Calculated properties

Formula	Space group	System	Theory	Energy relative to the unstrained cell [meV/atom]	Mean in-plane stress, positive in tension [GPa]
2H-SiC	P6$_{3}$mc, no. 186	+3% biaxial strain in the (0001) plane, other dimensions held	PBE	32.10	15.55